DFT results

With DFT (r2SCAN), we obtain for an O atom (neighbours Ga at 1.82 Å (which has 4 O), Zn at 1.95 Å (4 O), In at 2.08 Å (5 O); 3.28 Å from the defect) at an O vacancy (charge +1; the missing O was bonded to 2 In, 1 Ga and 1 Zn; nearest metals Ga at 2.1 Å, In at 2.1 Å, Zn at 2.6 Å, In at 2.6 Å and Zn at 3.5 Å) in amorphous InGaZnO4 of low density (4.75 g/cm³) (remark: a learned potential made the glass; this form is never the stable one in HSE06) a site-projected s spin magnetisation (PAW sphere) of 0.007 electrons and a p component of the local spin magnetization in the PAW sphere of 0.036 electrons.